Computed values

InGaZnO4 (space group R3m) doped with 3.1×10²¹ cm⁻³ Nb on 25% of the Zn sites, Ga and Zn ordered into separate layers, periodic impurities in the neutral charge state, lattice vectors from r2SCAN before doping, SOC off by DFT (r2SCAN) (remark: not checked against measurements) → Fermi level above the conduction band edge 1.934 eV
gas-phase dissociation ZnEt(OMe)⁺ → Zn(OMe) + C2H5⁺ by ωB97M-V//ωB97X-D3(BJ) (remark: not checked against measurements) → dissociation energy at 0 K 2.00 eV
ML HfS2 atop polar ML CuInP2S6, √3×√3 supercell stacked on 1×1 with a 30° rotation, lattice mismatch taken up by the polar layer, whose dipole points towards the HfS2 on its side with Cu by rev-vdW-DF2 (remark: not checked against measurements) → interlayer binding energy 18.94 meV/Å², interlayer spacing between the facing atomic planes 3.020 Å, electrostatic potential step (vacuum above minus below) 0.448 V
bare Si(100) slab with p(2×2) dimer buckling, surface Si atom (bonded to 3 Si, and to Cl of the adsorbate; 0.3 Å below the adsorbate-free surface's top heavy atom; one of 2 alike) beside reacted Cl2 (split into 2 × Cl (on Si)), adsorption density 0.85 nm⁻² by HSE06 ΔSCF on r2SCAN+rVV10 geometries (remark: other products may be lower) → core-level Si 2p3/2 binding energy (from the vacuum level of the adsorbate-free surface, calibrated to one measured line) 105.09 eV, core-level Si 2p3/2 binding-energy shift (relative to the substrate's own line) 0.79 eV
4H-SiC(0001), with one H on each top Si atom, after adsorbing 8.1 H per nm², removal of one surface atom as SiH4(g), 0.98 nm² surface cell by RPBE//r2SCAN+rVV10 (remark: not checked against measurements; a rebuilt layer, which a real surface needn't reach; an upper bound; on the hexagonally stacked one of this polytype's two terraces) → removal energy (at the easiest site found, with any ligands taken from the surface) 2.16 eV
the gas-phase reaction [Ti(SMe)4]2 → 2 Ti(SMe)4 by ωB97M-V//PBE0-D3(BJ) (remark: not checked against measurements) → dissociation enthalpy at 298 K 128.7 kJ/mol, Gibbs energy of reaction at 298 K and 1 bar 47 kJ/mol, Gibbs energy of reaction at 500 K and 1 bar -1 kJ/mol, Gibbs energy of reaction at 700 K and 1 bar -46 kJ/mol
fluorite-type NbH2 [Fm-3m] by optB88-vdW//rev-vdW-DF2 (remark: not checked against measurements) → harmonic free energy of formation at 200 °C (from solid Nb and H2 gas at 1 bar) 0.008 eV/atom, harmonic free energy of formation at 300 °C (from solid Nb and H2 gas at 1 bar) 0.057 eV/atom, harmonic free energy of formation at 400 °C (from solid Nb and H2 gas at 1 bar) 0.106 eV/atom
an intermediate of the gas-phase ligand exchange MoHCp(CO)3 + AlH3 → MoH2(CO)3 + AlH2Cp, singlet, with both the old and the new bonds by ωB97X-D3(BJ) → Mo-C distance (bond that the reaction breaks) 2.64 Å, Mo-C Mayer bond order (bond that the reaction breaks) 0.49, Al-H distance (bond that the reaction breaks) 1.71 Å, Al-H Mayer bond order (bond that the reaction breaks) 0.54, Mo-H distance (bond that the reaction forms) 1.88 Å, Mo-H Mayer bond order (bond that the reaction forms) 0.41